Simulation summary

crystal & symmetry & case & theory & remark & result \\
\hline
cubic Cu$_{3}$SbS$_{4}$ & P-43m & P-42m-type ordering & SevenNet-l3i5 (machine-learned potential) & doubtful: a label or description may not fit the structure that was computed & energy relative to the P-43m order 0.000 meV/atom \\
Pb2FeBiO6 & Fm-3m & - & r²SCAN & - & lattice constant a 8.150 Å; density 9.513 g/cm³; mean distance to the nearest neighbour 2.175 Å \\
rhombohedral AlRu$_{4}$Nb$_{2}$Ti & R-3m & - & HSE06 & - & computed band gap 0.00 eV \\
tetragonal Al$_{2}$ZnTa & P4/mmm & - & MS2 & - & density of states within about 0.2 eV of the Fermi level 0.449 states/eV per atom; mean Fermi velocity 5.925 10⁵ m/s \\